DFT results

compound & space group & theory & remark & highest phonon wavenumber at q = 0 (without LO–TO splitting) [cm-1] \\
\hline
cubic CaSnF₆ & Fm-3m & DFT (r2SCAN) & without LO-TO splitting & 629 \\